DFT results

We ran PBEsol ΔSCF on r²SCAN+rVV10 geometries on a surface Hf atom (bonded to 6 O, and to Cl of the adsorbate; 1.6 Å below the adsorbate-free surface's top heavy atom; one of 2 alike) beside the adsorbed product of the step O-H* + TaCl5 → O-TaCl4* + HCl on OH-terminated m-HfO2(-111) (terminal OH: 2.3 nm⁻², bridging OH: 2.3 nm⁻²) (adsorbate coverage of 0.76 per nm²) (remark: its lab check passed, but had no case like this; the product may have lower forms; less sure for a transition metal in a compound) and found that its Hf 4f7/2 core-level shift with respect to the substrate line is 0.20 eV.

When a Hf atom (bonded to 4 N, and to O of the surface) of intact adsorbed Hf(NEtMe)4 on amorphous SiO2 with 4.1 OH groups/nm² (adsorbate coverage of 0.69 per nm²) is calculated with PBEsol ΔSCF on r²SCAN+rVV10 geometries (remark: not checked against measurements; one small patch, and a learned potential made the glass; the surface is metastable, as it has a lower form; at best metastable, as a reacted form is lower; less sure for a transition metal in a compound), the Hf 4f7/2 core-level shift (CLS) referenced to Hf coordinated by 4 N in the free Hf(NEtMe)4 molecule is 0.61 eV.